Calculated properties

CaY2PdO6 [P2_1/c, No. 14] by DFT-r2SCAN -> density of states effective mass for electrons 8.4 m₀, effective conduction band density of states (300 K) 6.1e+20 cm^-3, energy separation to the next conduction band 0.00 eV, hole mass 2.0 m₀, effective hole mass for density of states calculations 1.9 m₀, effective density of states in the valence band at 300 K 6.6e+19 cm^-3
C10H12AgN5O3 [C2/c, No. 15] by r2SCAN+rVV10 -> density of states effective mass for electrons 14 m₀, effective conduction band density of states (300 K) 1.3e+21 cm^-3, energy separation to the next conduction band 0.00 eV, hole mass 8.3 m₀, effective hole mass for density of states calculations 8.5 m₀, effective density of states in the valence band at 300 K 6.2e+20 cm^-3
KAl2O2(PO4) [C2/c, No. 15] by DFT-r2SCAN -> density of states effective mass for electrons 0.48 m₀, effective conduction band density of states (300 K) 8.4e+18 cm^-3, energy separation to the next conduction band 2.24 eV, hole mass 7.3 m₀, effective hole mass for density of states calculations 6.5 m₀, effective density of states in the valence band at 300 K 4.1e+20 cm^-3
Ca2Mn(BO3)2 [P-1, No. 2] by r2SCAN+U -> density of states effective mass for electrons 0.83 m₀, effective conduction band density of states (300 K) 1.9e+19 cm^-3, energy distance to the next-lowest conduction band with the same spin orientation 0.64 eV, hole mass 25 m₀, effective hole mass for density of states calculations 14 m₀, effective density of states in the valence band at 300 K 1.3e+21 cm^-3
Na2NiPtO4 [P2/m] by r2SCAN+U -> density of states effective mass for electrons 3.1 m₀, effective conduction band density of states (300 K) 1.4e+20 cm^-3, energy distance to the next-lowest conduction band with the same spin orientation 0.17 eV, hole mass 2.4 m₀, effective hole mass for density of states calculations 5.7 m₀, effective density of states in the valence band at 300 K 3.4e+20 cm^-3
In10SnS14 [Pm, No. 6] by DFT-r2SCAN -> density of states effective mass for electrons 0.72 m₀, effective conduction band density of states (300 K) 1.5e+19 cm^-3, energy separation to the next conduction band 0.04 eV, hole mass 2.3 m₀, effective hole mass for density of states calculations 2.6 m₀, effective density of states in the valence band at 300 K 1.1e+20 cm^-3
ScV2O6 [Cm, No. 8] by r2SCAN+U -> density of states effective mass for electrons 8.7 m₀, effective conduction band density of states (300 K) 6.4e+20 cm^-3, energy distance to the next-lowest conduction band with the same spin orientation 0.03 eV, hole mass 15 m₀, effective hole mass for density of states calculations 14 m₀, effective density of states in the valence band at 300 K 1.4e+21 cm^-3
Sr2Co2O5 [P4/mmm, No. 123] by r2SCAN+U -> density of states effective mass for electrons 0.75 m₀, effective conduction band density of states (300 K) 1.6e+19 cm^-3, energy distance to the next-lowest conduction band with the same spin orientation 0.20 eV, hole mass 4.3 m₀, effective hole mass for density of states calculations 4.1 m₀, effective density of states in the valence band at 300 K 2.1e+20 cm^-3